First-principles data

Crystal; Space group; System; Functional; Remark; Result
wurtzite AlN; P63mc; nearest-neighbor Zn_Al–H_i pair, charge +1, spin 1/2, about Cs symmetry, nucleus: N with 3 Al at 1.90 to 1.94 Å and 1 Zn at 2.04 Å, with the most spin; HSE06; -; "¹⁴N A-tensor eigenvalue of smallest magnitude -10.9 MHz; nitrogen-14 hyperfine interaction tensor eigenvalue with the middle absolute value -11.1 MHz; principal ¹⁴N hyperfine coupling constant of largest magnitude 60.8 MHz; core spin-polarisation contribution to the ¹⁴N Fermi contact term -24.0 MHz"
amorphous In-Zn mixed oxide with a molar In-to-Zn ratio of 2:1; -; Zn atom (bonded to 4 O at 1.94 to 2.09 Å), defect-free, melt-quenched sample 6; HSE06 on r²SCAN geometries; "such values missed their lab check; a learned potential made the glass"; ⁶⁷Zn quadrupolar coupling constant C_Q -22.7 MHz
Si-I; -; nearest-neighbor Au_Si–Mn_i pair, ground-state structure at each charge state q; r2SCAN; -; "lowest principal value of the defect elastic dipole, q = +1, Fermi energy at the valence-band maximum (expansion positive) 2.7 eV; intermediate principal value of the elastic dipole tensor (positive = expansive) for charge state +1, Fermi level at the VBM 2.7 eV; highest principal component of the elastic dipole tensor, P_max (charge state +1, Fermi level at the valence band maximum, positive for expansion of the host) 12.3 eV"
clean, symmetrically dimerized (2×1) diamond(100) surface; -; "C atom (in CH2AlCl; bonded to 2 H and Al, and to C of the surface) of reacted AlMe2Cl (split into CH2AlCl (on C), CH3 (on C) and H (on C)), at a coverage of 0.99/nm²"; r²SCAN ΔSCF on r²SCAN+rVV10 geometries; "its lab check passed, but had no case like this; other products may be lower"; "binding energy Eb of the carbon 1s level with respect to the vacuum level of the surface without adsorbates (calibrated to one measured line) 289.31 eV; ΔEB(C 1s) relative to the substrate line -1.64 eV; initial-state contribution to the C 1s core-level shift relative to the substrate peak -2.03 eV; final-state relaxation term in BE(C 1s) − BE(substrate C 1s) 0.39 eV"
an O vacancy near the interface of nitrided SiO2 on the polar faces of 4H-SiC; -; 5.6 Å into the amorphous SiO2 from interface 1, the Si face, (0001), of 4H-SiC against nitrided SiO2, total charge 0, reaction: Si-Si + H2O → Si-OH + H-Si; HSE06 + transition-state theory with a kT/h prefactor; "one path at one site in one model; may include a change elsewhere in the stack; not checked against measurements"; "order of magnitude, log10(k/s⁻¹), of the forward rate with zero-point vibrational energy correction at 125 °C -0.2; order of magnitude, log10(k/s⁻¹), of the forward rate with zero-point vibrational energy correction at 400 °C 5.4; log10 k_−1 (k_−1 in s⁻¹, reverse step, ZPE-corrected) at 125 °C -30.3; log10 k_−1 (k_−1 in s⁻¹, reverse step, ZPE-corrected) at 400 °C -12.4"
protonolysis reaction SiHI2CH3(g) + HI(g) → SiHI3(g) + CH4(g); -; -; ωB97M-V//ωB97X-D3(BJ); this method missed its lab check on activation energies; enthalpy of the singlet transition state relative to the separated reactants at 298 K 189.9 kJ mol⁻¹
near-interface C_O plus H in an a-HfO2/a-InGaZnO4 stack; -; distance from interface 1 into the amorphous InGaZnO4: 6.7 Å; HISS; "one site in one model; one charge is only metastable; the glass itself may hold the carrier; the passivant doesn't stay bonded at the defect; includes a wider rearrangement of the stack; an unsure charge correction; its depth differs with its charge; the same calculation in HSE06 missed its lab check"; "+5/+4 trap level above the valence band edge of amorphous InGaZnO4 4.05 eV; +3/+2 trap level above the valence band edge of amorphous InGaZnO4 3.62 eV"
neutral aqueous hydrolysis of WO2(OH)–OWO2OH (a cluster mimicking WO3) at the W–O bond; -; 1 extra explicit H2O, pure water with no added etchant, hydrolytic mechanism; r²SCAN-D4/SMD//B3LYP-D4; "this method missed its lab check; the metal has fewer neighbors than in many solids, so may react far more easily than its film; the metal may hold too few waters; ωB97M-V's barriers on metals are below measured ones; forms with a further bridge, which can be much lower, were left out"; "activation free energy at 25 °C (largest rise from the reactants or any earlier minimum) 32.7 kJ mol⁻¹; log10(k_Eyring/s⁻¹) per bond at 25 °C in pure water 7.1"
initially clean Mo(211) after adsorption of 2.1 N atoms per nm²; -; reaction 1/2 N2(g) → N(surface), in-plane supercell area: 0.97 nm2; rev-vdW-DF2//r²SCAN+rVV10; "r2SCAN+rVV10 missed its lab check; its electronic state is in doubt; r2SCAN+rVV10's magnetism here may be an artefact"; "cumulative average reaction energy up to this coverage, starting from zero -1.57 eV; average reaction energy from 1.0 per nm² to this coverage -1.69 eV"
the reaction H2* → 2 H* on Ru(10-15) precovered with 3.0 tmm per nm²; -; 1.35 nm² cell, tmm: trimethylenemethane; r²SCAN+rVV10//rev-vdW-DF2; "not checked against measurements; the search may have missed a lower arrangement of the layer"; reaction energy at infinite separation of the adsorbed species -0.64 eV
Al on Hf's site in a stack of amorphous HfO2 between TiN(001) electrodes; -; in a-HfO2, 5.2 Å from the outermost atomic plane of the electrode at interface 1, coordinated by 6 O, 8.6×10¹³ cm⁻²; HSE06; one site in one model; "equilibrium defect charge state at the electrode's Fermi level -1 e; Bader electron transfer from the defect to the electrode -0.46; minimum bond length at the Al atom (Al–O bond) 1.830 Å; charge state of the Al atom by Bader charge partitioning 2.58 e"
gas-phase dissociation TeH(NHtBu) → Te(NHtBu) + H; -; -; r²SCAN-D4//ωB97X-D3(BJ); not checked against measurements; bond dissociation energy (BDE) at 0 K 2.45 eV